DD-PBE0 on HSE06 geometries predicts that the O$_\text{P}$–Si$_\text{Ga}$ center in gallium(III) phosphide (charge +1, spin 1/2, about Cs symmetry, nucleus: P with 4 Ga at 2.33 to 2.38 Å, 2.33 Å from the atom with the most spin, mean of 2 alike) (remark: this charge is never the stable one; the isotropic part lacks core polarization) has an isotropic ³¹P hyperfine coupling constant of 27.5 MHz and a b(³¹P) (A∥ = a + 2b) of 9.68 MHz.